| Compound | Symmetry | System | Theory | Remark | Result | measured |
|---|---|---|---|---|---|---|
| M'-GdTaO4 | - | Re-for-Ta substitution (Re_Ta), site fraction 1/4 | HSE06 | doubtful | calculated largest Eg near the Fermi energy 2.215 eV | - |
| BeHgS2 | I-42d | - | DD-r²SCANH | - | calculated largest Eg near the Fermi energy 2.679 eV; calculated gap between the highest occupied and lowest unoccupied levels 2.679 eV | - |
| Mn1 O3 Sc1 | P21/c, no. 14 | S-for-O substitution (S_O) (site 1 of 3), site fraction 1/24 | HSE06 | not the ground state | calculated largest Eg near the Fermi energy 2.414 eV; calculated gap between the highest occupied and lowest unoccupied levels 2.414 eV; M_tot per cell 32 μ_B; highest spin magnetic moment among all atomic sites 3.509 μ_B | - |
| F1 O3 Se1 Y1 | P21/c, no. 14 | P-for-O substitution (P_O) (3-fold site), site fraction 1/12 | GW (G0W0 from r²SCAN) | - | calculated largest Eg near the Fermi energy 3.033 eV; calculated gap between the highest occupied and lowest unoccupied levels 3.033 eV | - |
| Mg2 N3 Ta1 | C2/m, no. 12 | Sn-for-Ta substitution (Sn_Ta), site fraction 1/6 | optB86b-vdW | - | calculated largest Eg near the Fermi energy 1.517 eV; calculated gap between the highest occupied and lowest unoccupied levels 0.000 eV | - |
| Ge1 O4 Ti1 | Pmmm, no. 47 | N-for-O substitution (N_O) (next to 1 Ge and 2 Ti), site fraction 1/24 | GW (G0W0 from r²SCAN) | - | calculated largest Eg near the Fermi energy 2.325 eV; calculated gap between the highest occupied and lowest unoccupied levels 2.325 eV | - |
| chalcopyrite ZnGeAs2 | I-42d, no. 122 | Rh-for-Zn substitution (Rh_Zn), site fraction 1/8 | mBJ | - | calculated largest Eg near the Fermi energy 0.238 eV; calculated gap between the highest occupied and lowest unoccupied levels 0.000 eV | undoped ZnGeAs2 (chalcopyrite, I-42d): band gap = 1.15 eV (at Γ) |
| Pd2AgS3 | P-3m1 | - | HSE06 | - | calculated largest Eg near the Fermi energy 0.543 eV; calculated gap between the highest occupied and lowest unoccupied levels 0.543 eV | - |